Calculated properties

Calculations on the first-order saddle point on the gas-phase protolysis pathway from In(CH3)2(NH2) + NH3 to In(CH3)(NH2)2 + CH4 (along the singlet reaction coordinate) with ωB97X-D3(BJ) yield a In-C distance (breaking bond) of 2.46 Å, a In-C Mayer bond order (breaking bond) of 0.49, a H-N distance (breaking bond) of 1.32 Å, a H-N Mayer bond order (breaking bond) of 0.42, a In-N distance (forming bond) of 2.19 Å and a In-N Mayer bond order (forming bond) of 0.56. Calculations on the gas-phase reaction InCp + CH3SH = In(CH3S) + CpH with ωB97X-D3(BJ) yield a In-C distance (reacting bond in the first reactant) of 2.59 Å, a In-C Mayer bond order (reacting bond in the first reactant) of 1.35, a Hirshfeld charge on the In in the first reactant of 0.23 e, a H-S distance (reacting bond in the second reactant) of 1.34 Å and a H-S Mayer bond order (reacting bond in the second reactant) of 0.98.